DFT results

Si(001) surface with a 2×1 surface unit cell and Cl termination, reaction H(g) + Cl* → HCl(g) (abstraction by a radical) at a surface Si atom, surface supercell of 2.36 nm² / transition-state theory on r2SCAN+rVV10 (remark: this method missed its lab check on barriers) / base-10 logarithm of the per-site rate (s⁻¹, per free site) of barrier crossing from the gas at 1 Torr and 400 °C 4.5 / base-10 logarithm of the per-site rate (s⁻¹, per free site) of barrier crossing from the gas at 1 Torr and 600 °C 4.9 / base-10 logarithm of the per-site rate (s⁻¹, per free site) of barrier crossing from the gas at 1 Torr and 800 °C 5.1 / base-10 logarithm of the per-site rate (s⁻¹, per free site) of barrier crossing from the gas at 1 Torr and 1000 °C 5.3
stepped 4H-SiC(000-1) surface with bilayer steps, H-terminated except at the reaction site, reaction SiCl3CH3(g) → SiCl2CH3* + Cl* (dissociative adsorption; SiCl2CH3 goes to the C atom and Cl to the Si atom) at an atom of a step's edge and the lower terrace's nearest (bare Si and bare C), surface supercell of 2.62 nm² / transition-state theory on rev-vdW-DF2//r2SCAN+rVV10 (remark: r2SCAN+rVV10 missed its lab check on barriers) / base-10 logarithm of the per-site rate (s⁻¹, per free site) of barrier crossing from the gas at 1 Torr and 1100 °C 0.6 / base-10 logarithm of the per-site rate (s⁻¹, per free site) of barrier crossing from the gas at 1 Torr and 1350 °C 0.7 / base-10 logarithm of the per-site rate (s⁻¹, per free site) of barrier crossing from the gas at 1 Torr and 1600 °C 0.7 / log10 of the rate constant in s⁻¹ from the adsorbed state at 1100 °C 9.5 / log10 of the rate constant in s⁻¹ from the adsorbed state at 1350 °C 9.7 / log10 of the rate constant in s⁻¹ from the adsorbed state at 1600 °C 10.0
Si(001) surface with a 2×1 surface unit cell and H termination, reaction SiCl2(g) + H* → SiHCl2* (insertion in a surface bond) at a surface Ge atom next to Ge, surface supercell of 2.36 nm² / transition-state theory on RPBE//r2SCAN+rVV10 (remark: not checked against measurements) / base-10 logarithm of the per-site rate (s⁻¹, per free site) of barrier crossing from the gas at 1 Torr and 400 °C -4.6 / base-10 logarithm of the per-site rate (s⁻¹, per free site) of barrier crossing from the gas at 1 Torr and 600 °C -3.1 / base-10 logarithm of the per-site rate (s⁻¹, per free site) of barrier crossing from the gas at 1 Torr and 800 °C -2.2 / base-10 logarithm of the per-site rate (s⁻¹, per free site) of barrier crossing from the gas at 1 Torr and 1000 °C -1.5
α-cristobalite SiO2(101) with 4.9 single silanols per nm², reaction O-Hf(OiPr)3* + H2O → O-Hf(OH)(OiPr)2* + iPrOH (co-reactant's ligand exchange; following O-H* + Hf(OiPr)4 → O-Hf(OiPr)3* + iPrOH; the grafted Hf is bonded to one O and one OH of the surface), 1.63 nm² cell / transition-state theory on HSE06-D3(BJ)//r2SCAN+rVV10 (remark: r2SCAN+rVV10 missed its lab check on barriers; the products lie above the transition state; the reference surface relaxed to a lower form) / base-10 logarithm of the per-site rate (s⁻¹, per free site) of barrier crossing from the gas at 1 Torr and 300 °C 4.8 / base-10 logarithm of the per-site rate (s⁻¹, per free site) of barrier crossing from the gas at 1 Torr and 400 °C 4.4 / log10 of the rate constant in s⁻¹ from the adsorbed state at 100 °C 7.8 / log10 of the rate constant in s⁻¹ from the adsorbed state at 200 °C 8.8 / log10 of the rate constant in s⁻¹ from the adsorbed state at 300 °C 9.4 / log10 of the rate constant in s⁻¹ from the adsorbed state at 400 °C 9.9